Q: What does PBE0-D3(BJ)//ωB97X-D3(BJ) give for the gas-phase dissociation Ga(OH)(Me-amd)2 → Ga(Me-amd)2 + OH (Me-amd: N,N'-dimethylacetamidinato) (remark: not checked against measurements)?
A: The dissociation energy at 0 K is 4.44 eV.

Q: What does rev-vdW-DF2 give for the reaction TiF4(g) + 3/2 (CH3)3CNH2(g) → TiN(s) + CH3C(CH2)CH3(g) + 1/2 CH3C(CH3)NH(g) + 1/6 CH3CHCH2(g) + 4 HF(g) (remark: this method missed its lab check, putting depositions too far uphill)?
A: The electronic energy of reaction is 4.15 eV, the ΔG_rxn (200 °C, each gas at 1 bar) is 1.78 eV, the ΔG_rxn (300 °C, each gas at 1 bar) is 1.34 eV and the ΔG_rxn (400 °C, each gas at 1 bar) is 0.90 eV.